DFT results

ωB97M-V/SMD//B3LYP-D4 gives the second transition state in the aqueous cleavage of the Si-O bond of Si(NHSiH3)2(OH)-OSiH3 (a cluster model of silicon oxynitride) by HF2⁻ (3 further explicit waters, etchant at 1 mol/L, associative path; at this point: Si-O breaks and H transfer) a Si-O WBO (bond to leaving group) of 0.39, an IAO-derived charge of the silicon center of 1.81 e and an IAO partial charge of the leaving oxygen atom of -0.92 e.
ωB97M-V/SMD//B3LYP-D4 predicts that the first transition state in the aqueous cleavage of the Si-O bond of Si(NH2)3-OSiH3 (a cluster model of silicon oxynitride) by F⁻ (3 further explicit waters, etchant at 1 mol/L, associative path; at this point: Si-F forms) has a Si-O WBO (bond to leaving group) of 0.65, an IAO-derived charge of the silicon center of 1.77 e, an IAO partial charge of the leaving oxygen atom of -1.03 e and a Wiberg bond index of the forming Si–F bond of 0.14.
ωB97M-V/SMD//B3LYP-D4 gives the second transition state in the aqueous cleavage of the Si-O bond of Si(OSiH3)F2-OSiH3 (a cluster model of SiO2) by NH2OH (by its O) (3 further explicit waters, etchant at 1 mol/L, associative path; at this point: Si-O forms) a Si-O WBO (bond to leaving group) of 0.63, an IAO-derived charge of the silicon center of 1.93 e, an IAO partial charge of the leaving oxygen atom of -1.01 e and a Wiberg bond index of the forming Si–O bond of 0.08.
ωB97M-V/SMD//B3LYP-D4 gives the first transition state for cleavage of the Si–O bond in the SiO2 cluster model Si(OH)F2-OSiH3 by HF2⁻ in aqueous solution (3 further explicit waters, etchant at 1 mol/L, associative path; at this point: Si-F forms) a Si-O WBO (bond to leaving group) of 0.74, an IAO-derived charge of the silicon center of 2.02 e, an IAO partial charge of the leaving oxygen atom of -1.02 e and a Wiberg bond index of the forming Si–F bond of 0.15.
ωB97M-V/SMD//B3LYP-D4 gives the second transition state in the aqueous cleavage of the Si-O bond of Si(OCH3)2(CH2CH2CH3)-OCH3 by OH⁻ (3 further explicit waters, etchant at 1 mol/L, associative path; at this point: Si-O breaks and H transfer) a Si-O WBO (bond to leaving group) of 0.19, an IAO-derived charge of the silicon center of 1.75 e and an IAO partial charge of the leaving oxygen atom of -0.73 e.
ωB97M-V/SMD//B3LYP-D4 gives the second transition state in the aqueous cleavage of the Si-O bond of Si(CH3)3-OSiH3 (a cluster model of a low-k organosilicate) by H2O2 (keeping its O-O bond) (3 further explicit waters, etchant at 1 mol/L, associative path; at this point: Si-O breaks and 2 H transfers) a Si-O WBO (bond to leaving group) of 0.41, an IAO-derived charge of the silicon center of 1.49 e and an IAO partial charge of the leaving oxygen atom of -1.00 e.
ωB97M-V/SMD//B3LYP-D4 gives the second intermediate in the aqueous cleavage of the Si-O bond of Si(OSi(OH)3)(OH)2-OSi(OH)3 (a cluster model of SiO2) by water (3 further explicit waters, in pure water, associative path; at this point: adduct) a Si-O WBO (bond to leaving group) of 0.31, an IAO-derived charge of the silicon center of 1.89 e and an IAO partial charge of the leaving oxygen atom of -0.85 e.
ωB97M-V/SMD//B3LYP-D4 predicts that the second transition state in the aqueous cleavage of the Si-O bond of SiF3-OSi(OH)3 (a cluster model of SiO2) by acid hydrolysis with H3O⁺ (3 further explicit waters, etchant at 1 mol/L, associative path; at this point: 2 H transfers) has a Si-O WBO (bond to leaving group) of 0.68, an IAO-derived charge of the silicon center of 2.04 e and an IAO partial charge of the leaving oxygen atom of -1.02 e.
ωB97M-V/SMD//B3LYP-D4 predicts that the intermediate of the aqueous Si(OH)2F-OSiH3 + OH⁻ reaction (Si–O cleavage, SiO2 cluster model) (3 further explicit waters, etchant at 1 mol/L, associative path; at this point: adduct) has a Si-O WBO (bond to leaving group) of 0.53, an IAO-derived charge of the silicon center of 1.90 e and an IAO partial charge of the leaving oxygen atom of -1.02 e.
ωB97M-V/SMD//B3LYP-D4 gives the third intermediate in the aqueous cleavage of the Si-O bond of Si(OH)F2-OSi(OH)3 (a cluster model of SiO2) by HF2⁻ (3 further explicit waters, etchant at 1 mol/L, associative path; at this point: adduct) a Si-O WBO (bond to leaving group) of 0.31, an IAO-derived charge of the silicon center of 1.98 e and an IAO partial charge of the leaving oxygen atom of -0.86 e.
ωB97M-V/SMD//B3LYP-D4 predicts that the second transition state in the aqueous cleavage of the Si-O bond of Si(OH)3-OSiH3 (a cluster model of SiO2) by NH2OH (by its O) (3 further explicit waters, etchant at 1 mol/L, associative path; at this point: H transfer) has a Si-O WBO (bond to leaving group) of 0.42, an IAO-derived charge of the silicon center of 1.87 e and an IAO partial charge of the leaving oxygen atom of -0.89 e.
ωB97M-V/SMD//B3LYP-D4 predicts that the second transition state in the aqueous cleavage of the Si-O bond of SiF-O at a corner of the cage Si4O6, whose other corners bear H (a cluster model of SiO2) by HF2⁻ (3 further explicit waters, etchant at 1 mol/L, associative path; at this point: Si-F forms and H transfer) has a Si-O WBO (bond to leaving group) of 0.54, an IAO-derived charge of the silicon center of 1.94 e, an IAO partial charge of the leaving oxygen atom of -1.01 e and a Wiberg bond index of the forming Si–F bond of 0.06.
ωB97M-V/SMD//B3LYP-D4 predicts that the second transition state in the aqueous cleavage of the Si-O bond of SiF2-O in the ring SiF2O(SiH2O)2 (a cluster model of strained SiO2) by HF with H3O⁺ (3 further explicit waters, etchant at 1 mol/L, its parts already together, associative path; at this point: H transfer) has a Si-O WBO (bond to leaving group) of 0.44, an IAO-derived charge of the silicon center of 2.02 e and an IAO partial charge of the leaving oxygen atom of -0.90 e.
ωB97M-V/SMD//B3LYP-D4 predicts that TS1 for Si–O cleavage by HF in the SiO2 cluster model Si(OSiH3)2(OCH3)-OSiH3 in aqueous solution (3 further explicit waters, etchant at 1 mol/L, associative path; at this point: Si-F forms and H transfer) has a Si-O WBO (bond to leaving group) of 0.72, an IAO-derived charge of the silicon center of 1.89 e, an IAO partial charge of the leaving oxygen atom of -1.00 e and a Wiberg bond index of the forming Si–F bond of 0.23.
ωB97M-V/SMD//B3LYP-D4 predicts that the second transition state in the aqueous cleavage of the Si-O bond of SiF3-OB(OH)3⁻ (a cluster model of borosilicate glass) by HF (3 further explicit waters, etchant at 1 mol/L, associative path; at this point: H transfer) has a Si-O WBO (bond to leaving group) of 0.64, an IAO-derived charge of the silicon center of 2.05 e and an IAO partial charge of the leaving oxygen atom of -0.82 e.
ωB97M-V/SMD//B3LYP-D4 gives the first transition state in the aqueous cleavage of the Si-O bond of SiF3-OSO2OH (a cluster model of SiO2 in sulfuric acid) by water (3 further explicit waters, in pure water, associative path; at this point: Si-O forms) a Si-O WBO (bond to leaving group) of 0.76, an IAO-derived charge of the silicon center of 2.13 e and an IAO partial charge of the leaving oxygen atom of -0.97 e.
ωB97M-V/SMD//B3LYP-D4 predicts that the second intermediate in the aqueous cleavage of the Si-O bond of SiF3-OSiH3 (a cluster model of SiO2) by HF with H3O⁺ (3 further explicit waters, etchant at 1 mol/L, its parts already together, associative path; at this point: adduct) has a Si-O WBO (bond to leaving group) of 0.43, an IAO-derived charge of the silicon center of 2.09 e and an IAO partial charge of the leaving oxygen atom of -0.84 e.
ωB97M-V/SMD//B3LYP-D4 gives the first transition state in the aqueous cleavage of the Si-O bond of Si(OH)F2-OSiH3 (a cluster model of SiO2) by HF with H3PO4 (3 further explicit waters, etchant at 1 mol/L, its parts already together, associative path; at this point: Si-F forms and H transfer) a Si-O WBO (bond to leaving group) of 0.74, an IAO-derived charge of the silicon center of 2.02 e, an IAO partial charge of the leaving oxygen atom of -1.02 e and a Wiberg bond index of the forming Si–F bond of 0.18.
ωB97M-V/SMD//B3LYP-D4 gives the intermediate of the aqueous Si(OH)2F-OSi(OH)3 + H2PO4⁻ reaction (Si–O cleavage, SiO2 cluster model) (3 further explicit waters, etchant at 1 mol/L, associative path; at this point: adduct) a Si-O WBO (bond to leaving group) of 0.67, an IAO-derived charge of the silicon center of 1.92 e and an IAO partial charge of the leaving oxygen atom of -1.02 e.
ωB97M-V/SMD//B3LYP-D4 gives the first intermediate in the aqueous cleavage of the Si-O bond of SiF2-O in the ring SiF2O(SiH2O)2 (a cluster model of strained SiO2) by acid hydrolysis with H3O⁺ (3 further explicit waters, etchant at 1 mol/L, associative path; at this point: adduct) a Si-O WBO (bond to leaving group) of 0.61, an IAO-derived charge of the silicon center of 1.98 e and an IAO partial charge of the leaving oxygen atom of -1.01 e.
ωB97M-V/SMD//B3LYP-D4 gives the second intermediate in the aqueous cleavage of the Si-O bond of SiF2-O in the ring SiF2O(SiH2O)2 (a cluster model of strained SiO2) by water (3 further explicit waters, in pure water, associative path; at this point: adduct) a Si-O WBO (bond to leaving group) of 0.54, an IAO-derived charge of the silicon center of 1.96 e and an IAO partial charge of the leaving oxygen atom of -1.02 e.
ωB97M-V/SMD//B3LYP-D4 predicts that the third transition state in the aqueous cleavage of the Si-O bond of SiF3-OSi(CH3)3 (a cluster model of a silylated oxide or low-k film) by H3PO4 (3 further explicit waters, etchant at 1 mol/L, associative path; at this point: H transfer) has a Si-O WBO (bond to leaving group) of 0.52, an IAO-derived charge of the silicon center of 1.95 e and an IAO partial charge of the leaving oxygen atom of -0.92 e.
ωB97M-V/SMD//B3LYP-D4 predicts that the first transition state in the aqueous cleavage of the Si-O bond of Si(OH)3-OZr(OH)3 (a cluster model of a silicate of Zr) by H3PO4 (3 further explicit waters, etchant at 1 mol/L, associative path; at this point: Si-O forms) has a Si-O WBO (bond to leaving group) of 0.62, an IAO-derived charge of the silicon center of 1.89 e, an IAO partial charge of the leaving oxygen atom of -0.86 e and a Wiberg bond index of the forming Si–O bond of 0.27.
ωB97M-V/SMD//B3LYP-D4 predicts that the second transition state in the aqueous cleavage of the Si-O bond of Si(NH2)2(OH)-OSiH3 (a cluster model of silicon oxynitride) by HF2⁻ (3 further explicit waters, etchant at 1 mol/L, associative path; at this point: Si-O forms) has a Si-O WBO (bond to leaving group) of 0.61, an IAO-derived charge of the silicon center of 1.84 e, an IAO partial charge of the leaving oxygen atom of -1.03 e and a Wiberg bond index of the forming Si–O bond of 0.13.
ωB97M-V/SMD//B3LYP-D4 gives the 2nd intermediate of Si-O scission in SiO2 wet etching (etchant H2SO4, water solvent, cluster model SiF3-OSi(OH)3) (3 further explicit waters, etchant at 1 mol/L, its parts already together, associative path; at this point: adduct) a Si-O WBO (bond to leaving group) of 0.57, an IAO-derived charge of the silicon center of 1.96 e and an IAO partial charge of the leaving oxygen atom of -1.03 e.
ωB97M-V/SMD//B3LYP-D4 gives the sixth transition state in the aqueous cleavage of the Si-O bond of Si(NH2)2(OH)-OSiH3 (a cluster model of silicon oxynitride) by acid hydrolysis with H3O⁺ (3 further explicit waters, etchant at 1 mol/L, associative path; at this point: Si-O breaks) a Si-O WBO (bond to leaving group) of 0.16, an IAO-derived charge of the silicon center of 1.83 e and an IAO partial charge of the leaving oxygen atom of -0.88 e.
ωB97M-V/SMD//B3LYP-D4 gives the third transition state in the aqueous cleavage of the Si-O bond of SiF2-O in the ring SiF2O(SiH2O)4 (a cluster model of SiO2) by H3PO4 (3 further explicit waters, etchant at 1 mol/L, associative path; at this point: Si-O breaks) a Si-O WBO (bond to leaving group) of 0.18, an IAO-derived charge of the silicon center of 2.02 e and an IAO partial charge of the leaving oxygen atom of -0.87 e.
ωB97M-V/SMD//B3LYP-D4 gives the second intermediate in the aqueous cleavage of the Si-O bond of Si(OSiH3)2(OH)-OSiH3 (a cluster model of SiO2) by HF with acetic acid (3 further explicit waters, etchant at 1 mol/L, its parts already together, associative path; at this point: adduct) a Si-O WBO (bond to leaving group) of 0.41, an IAO-derived charge of the silicon center of 1.92 e, an IAO partial charge of the leaving oxygen atom of -0.85 e and a Wiberg bond order of the new Si–F bond of 0.51.
ωB97M-V/SMD//B3LYP-D4 predicts that the third transition state in the aqueous cleavage of the Si-O bond of SiF3-OSi(OH)2F (a cluster model of SiO2) by F⁻ (3 further explicit waters, etchant at 1 mol/L, associative path; at this point: Si-O breaks and 2 H transfers) has a Si-O WBO (bond to leaving group) of 0.41, an IAO-derived charge of the silicon center of 1.97 e and an IAO partial charge of the leaving oxygen atom of -0.94 e.
ωB97M-V/SMD//B3LYP-D4 gives the first transition state in the aqueous cleavage of the Si-O bond of Si(OSiH3)(OH)2-OSiH3 (a cluster model of SiO2) by water (helped by NH4⁺) (3 further explicit waters, etchant at 1 mol/L, associative path; at this point: Si-O forms) a Si-O WBO (bond to leaving group) of 0.63, an IAO-derived charge of the silicon center of 1.90 e, an IAO partial charge of the leaving oxygen atom of -1.01 e and a Wiberg bond index of the forming Si–O bond of 0.20.
ωB97M-V/SMD//B3LYP-D4 gives the second transition state in the aqueous cleavage of the Si-O bond of SiF3-OSiH3 (a cluster model of SiO2) by water (helped by H2PO4⁻) (3 further explicit waters, etchant at 1 mol/L, associative path; at this point: 2 H transfers) a Si-O WBO (bond to leaving group) of 0.69, an IAO-derived charge of the silicon center of 2.01 e and an IAO partial charge of the leaving oxygen atom of -1.03 e.
ωB97M-V/SMD//B3LYP-D4 predicts that the first intermediate in the aqueous cleavage of the Si-O bond of SiF2-O in the ring SiF2O(SiH2O)4 (a cluster model of SiO2) by H3PO4 (3 further explicit waters, etchant at 1 mol/L, associative path; at this point: adduct) has a Si-O WBO (bond to leaving group) of 0.69, an IAO-derived charge of the silicon center of 1.98 e and an IAO partial charge of the leaving oxygen atom of -1.02 e.